4H-SiC [P63mc], started as P63mc by WC (remark: doubtful: it includes the strain energy of another functional's geometry) → energy relative to the R3m structure -0.27 meV/atom